Calculated properties

Task: estimate the HSE06-D3(BJ)//r2SCAN+rVV10 result for the etch step (*O)SiF3 + HF(g) + H2O(g) → *OH + H2O(g) + SiF4(g) (HF breaking the last Si-O back bond, with H2O as the proton's relay; once the site has reacted with 1 HF) on a-SiO₂ with 4.1 F atoms/nm² (at the Si that starts bonded to F at 1.56, F at 1.57, F at 1.57 and O at 1.61 Å, whose 1.61 Å bond breaks, 1.45 nm² cell) (remark: one edge is a state of the slab's back; one patch of a glass that a learned potential made; one site of one small amorphous model; the saddle may be that of another motion; the surface is metastable, as it has a lower form).
Answer: calculated electronic gap of the thin slab model at the TS geometry, counting surface states 7.56 eV